DFT results

compound & symmetry & theory & E$_{form}$ [eV per atom] \\
\hline
La4IrGa3 & Pmm2 & DFT (r2SCAN) & -0.70 \\
Rb$_{3}$K(SeO$_{3}$)$_{2}$ & No. 164 & DFT (r2SCAN) & -1.60 \\